| formula | case | method | remark | Mo 3d5/2 core-level binding energy (CLBE, Fermi-level reference, aligned to one measured peak) [eV] | Mo 3d5/2 binding energy shift relative to the substrate peak [eV] |
|---|---|---|---|---|---|
| clean (110) surface of molybdenum | surface Mo atom (bonded to 10 Mo, and to 2 C of the adsorbate; 0.1 Å above the adsorbate-free surface's top heavy atom; one of 2 alike) beside intact adsorbed benzene, areal coverage of 0.89 per square nanometer | RPBE ΔSCF on r²SCAN+rVV10 geometries | its lab check passed, but had no case like this | 227.75 | -0.14 |